Computed values

## 2H-TaS₂, 2D form, 1 layer
DFT-LDA results
density of states N(E) averaged over approximately EF ± 0.2 eV: 0.759 states/eV per atom

## Al₂BaTe₄ (I422), (100) slab, 12.7 Å film
DFT (PBEsol) results
γ_surf: 0.22 J/m^2